| Formula | Space group | System | measured | Functional | Remark | Result |
|---|---|---|---|---|---|---|
| B19 IrW | - | - | - | DFT (LDA) | without LO-TO splitting | ω_max(Γ) 193 cm⁻¹ |
| Fe-Co compound Fe2Co | P-3m1 | - | - | DFT-PBEsol | - | lowest zone-center optical phonon frequency (negative if imaginary) 210.6 cm⁻¹ |
| L12 Co3Ta | Pm-3m | +1.6% equibiaxial strain in (111) | - | DFT-HSE06 | without LO-TO splitting | ω_max(Γ) 303 cm⁻¹ |
| indium aluminum antimonide (In3AlSb4) | R3m | - | - | optB88-vdW | - | formation energy from the elements -0.1 eV atom⁻¹ |
| lithium scandium carbide (LiScC) | F-43m | - | - | DFT-r2SCAN | - | volume 13 A^3/atom |
| Pt-Ag-Cu compound PtAgCu3 | Cm | - | - | r²SCAN+rVV10 | - | volume 13 A^3/atom |
| As5GaIn6P2 | R3m | - | - | DFT-r2SCAN | - | formation energy from the elements -0.4 eV atom⁻¹ |
| barium iridium rhodium oxide (BaIrRhO6) | P312 | - | - | DFT-HSE06 | without LO-TO splitting | ω_max(Γ) 725 cm⁻¹ |
| niobium mercury iodide (NbHgI4) | C2/m | - | - | DFT (LDA) | doubtful: it relaxed to a cell whose proportions differ from the given one's by over 8% | volume 32 A^3/atom |
| Co3RhSi8 | P422 | - | - | SevenNet-l3i5 (machine-learned potential) | - | volume 13 A^3/atom |
| scheelite CaO4W | - | - | C44 34 GPa (single crystal, 293 K), Poisson's ratio 0.31 (tetragonal, 293 K, Hill average of single-crystal elastic constants), longitudinal speed of sound 4.697 km/s (tetragonal, 293 K, Hill average of single-crystal elastic constants), transverse speed of sound 2.465 km/s (tetragonal, 295 K, Hill average of single-crystal elastic constants), Debye temperature 349.1 K (tetragonal, 293 K, from elastic constants, Hill average of measured adiabatic single-crystal elastic constants) | PET-OMAD-S (machine-learned potential) | - | elastic stiffness constant C44 28.65 GPa; highest Γ-point phonon frequency of the simulation cell 897.6 cm⁻¹; polycrystalline Poisson's ratio ν (Hill average) 0.348; longitudinal acoustic velocity (polycrystalline average) 4.357 km/s; shear sound speed (polycrystalline) 2.104 km/s; θ_D^el 300.9 K |
| BrIN2Sr4 | R-3m | - | - | DFT (LDA) | - | formation energy from the elements -1.5 eV atom⁻¹ |
| AgCuFr2Te4Ti | C222 | - | - | DFT-r2SCAN | - | formation energy from the elements -0.9 eV atom⁻¹ |
| sodium zinc tin sulfide (Na2ZnSnS4) | I-42m | - | - | PET-OMat-S (machine-learned potential) | - | elastic stiffness constant C44 5.11 GPa; highest Γ-point phonon frequency of the simulation cell 326.5 cm⁻¹; polycrystalline Poisson's ratio ν (Hill average) 0.391 |
| lanthanum aluminum oxide (La4Al2O) | I4/mmm | - | - | DFT-PBEsol | - | theoretical density 5.427 g/cc; avg. NN distance r_NN 2.734 Å; a 4.861 Å; unit-cell edge length c 16.20 Å; ⟨d⟩ from the Al site to its 9 NNs 3.351 Å |
| rubidium sodium indium chloride (Rb2NaInCl4) | P2/m | - | - | DFT-r2SCAN | without LO-TO splitting | ω_max(Γ) 167 cm⁻¹ |